Compound, System, Functional, Remark, Initial-state Zn 1s core-level shift (CLS) from the mean Zn binding energy in the defect-free film [eV], Initial-state Zn 1s core-level shift (CLS) from the same atom's binding energy in the pristine structure [eV]
reduced-density amorphous InGaZnO₄ (ρ = 5.24 g cm⁻³), "Zn atom (bonded to 4 O; 3.70 Å from the defect) at interstitial H (charge -1; as H on metal; nearest metals Zn at 1.7 Å, Zn at 1.8 Å, In at 3.1 Å, In at 3.4 Å and Zn at 3.7 Å)", r2SCAN meta-GGA, "not checked against measurements; a learned potential made the glass; the structure isn't a minimum in HSE06; usually not the lowest form at this charge; includes a lasting rearrangement of the glass; without the cell's charged background, about 0.2 eV higher per unit of positive charge; with the core hole its sign may differ", -0.39, 0.18